HISS predicts that NaLaS2O8 (P-1) has a calculated widest gap near the Fermi level of 8.747 eV and a calculated gap between filled and empty levels of 8.747 eV. HSE06 predicts that a Nb_Mo center (site 1 of 2) in SrMoN3 (#1) (1 of 6 replaced) has a calculated widest gap near the Fermi level of 1.335 eV, a calculated gap between filled and empty levels of 1.335 eV, a net spin moment of the cell of 1 μB and a largest spin moment on one atom of 0.214 μB. PBEsol predicts that RuPt5 (P4/mmm) has a density of states within about 0.2 eV of the Fermi level of 1.397 states/eV per atom, a shear modulus (Hill average) of 100.5 GPa, a Young's modulus (Hill average) of 271.0 GPa, an elastic constant C11 of 465.9 GPa, an elastic constant C12 of 193.7 GPa and an elastic constant C13 of 238.1 GPa. SG4 predicts that LaCsSeTe (#160) has a volume of 38.1 Å³/atom. r2SCAN predicts that a V_Hf (q = 0) center (site 1 of 3) in Hf5ZrC2N4 (#164) (36-atom simulation cell, with respect to the elemental phases) has a formation energy of 2.06 eV. HSE06 gives TiV2 (10-10) (#194) (d_slab = 4.3 Å) a work function of 4.04 eV. r2SCAN+D3(BJ) gives In4Se3S (#25) a lattice constant a of 3.985 Å, a lattice constant b of 16.77 Å and a lattice constant c of 6.900 Å. r2SCAN gives Mg2Sc2Co (I4/mmm) a magnetic moment of 0.22 μB/atom.